r²SCAN+rVV10 gives SbScZr2(201) surface (No. 131) a surface energy of 1.52 J/m2.
DFT-r2SCAN predicts that the (0001) surface of Sc3MgAg4 (R-3m) has a surface energy of 1.20 J/m2.
DFT-r2SCAN predicts that the (10-14) surface of Bi2Mg4O9 (P-3c1) has a surface energy of 1.38 J/m2.
DFT-r2SCAN predicts that La3N8Zr5(01-12) surface (No. 166) has a surface energy of 1.07 J/m2.
r²SCAN+U gives 1T-Li2NiO2(0001) surface a surface energy of 0.51 J/m2.
RPBE gives Pd12Sn3Ta(112) surface (No. 123) a surface energy of 1.18 J/m2.
r²SCAN+rVV10 predicts that CLi2N2(101) surface (No. 139) has a surface energy of 0.44 J/m2.
DFT-r2SCAN gives the (30-31) surface of ThFe4Co (P-6m2) a surface energy of 2.04 J/m2.
DFT-r2SCAN predicts that GePd4(1-11) surface (No. 2) has a surface energy of 1.29 J/m2.
r²SCAN+rVV10 predicts that Bi2InO6(02-21) surface (No. 150) has a surface energy of 1.02 J/m2.
DFT-r2SCAN predicts that CGe3Nd5(20-21) surface (No. 193) has a surface energy of 0.95 J/m2.
DFT-r2SCAN gives B3Mn8Si2(021) surface (No. 59) a surface energy of 2.21 J/m2.
DFT-r2SCAN predicts that Bi-I(01-12) surface has a surface energy of 0.28 J/m2. Experimentally, Bi (phase not stated) has a mean surface energy of 0.55 J/m² (523 K).
r²SCAN+rVV10 gives AgGd2RbS4(130) surface (No. 63) a surface energy of 0.58 J/m2.
DFT-r2SCAN gives O15SSe16Zn32(103) surface (No. 82) a surface energy of 0.63 J/m2.
rev-vdW-DF2 predicts that the (0001) surface of hexagonal Sb2Te (P-3m1) has a surface energy of 0.24 J/m2.
DFT-r2SCAN predicts that CdGaPS(01-18) surface (No. 160) has a surface energy of 0.64 J/m2.
r²SCAN+rVV10 predicts that AgCa2O6Sb(120) surface (No. 11) has a surface energy of 1.45 J/m2.
r²SCAN+rVV10 gives B4Sr(221) surface (No. 127) a surface energy of 1.86 J/m2.
DFT-r2SCAN gives C4NbTi5(101) surface (No. 12) a surface energy of 2.17 J/m2.
r²SCAN+rVV10 predicts that AsNb5Si2(111) surface (No. 140) has a surface energy of 2.59 J/m2.
DFT-r2SCAN gives AlPrZn(001) surface (No. 12) a surface energy of 0.88 J/m2.
DFT-r2SCAN gives the (112) surface of LaIrGe3 (I4mm) a surface energy of 1.09 J/m2.
DFT-r2SCAN gives InSc2Zn2(221) surface (No. 127) a surface energy of 1.40 J/m2.